Simulation summary

Task: estimate the MACE-MPA-0 (machine-learned potential) result for GaAlNP (R3m).
Answer: elastic stiffness constant C44 39.65 GPa

Task: estimate the WC result for zinc-blende Si0.5Ge0.5.
Answer: volume 21.7 A^3/atom

Q: What does PBE give for the (10-10) facet of wurtzite aluminium arsenide (P6_3mc) (slab thickness = 6.9 Å)?
A: The surface energy per unit area is 0.61 J m-2.

Task: estimate the MACE-MPA-0 (machine-learned potential) result for a sheet of BiSbTe3 (C2/m) (1 layer) (remark: doubtful: it includes the strain energy of another functional's geometry).
Answer: E_form -0.20 eV per atom

Task: estimate the PBE result for intermetallic CoPd3 (Pm-3m).
Answer: crystal density 10.84 g/cm^3, ⟨dNN⟩ 2.736 Å, lattice constant a 3.869 Å, mean bond length at the Pd site for 12-fold coordination 2.736 Å and mean bond length at the Co site for 12-fold coordination 2.736 Å

Task: estimate the PET-OMAD-S (machine-learned potential) result for Ti substituting for Nb in AlB2-type niobium diboride (P6/mmm) (+1.2% biaxial strain in the (0001) plane, 1/8 doping).
Answer: substitution energy -1.10 eV

Task: estimate the r2SCAN result for the (10-10) facet of intermetallic ThRhGa (P-62m) (slab thickness = 12.3 Å).
Answer: surface energy per unit area 1.51 J m-2

Task: estimate the LDA result for a neutral Ti interstitial in corundum-type Ti2O3 (R-3c) (40-atom cell) (remark: doubtful).
Answer: DOS near EF (about ±0.4 eV) 0.577 states/eV per atom